HF-induced Si–O bond scission in Si(CH3)3–OH (low-k OSG cluster model) in water, 3 extra explicit H2O, [etchant] = 1 M, direct route, no adduct; LC-ωPBE-D3(BJ)/SMD//B3LYP-D4 (remark: this method missed its lab check; the change with temperature is unreliable); log₁₀(k_TST/s⁻¹) per bond (80 °C, [etchant] = 1 M): -2.4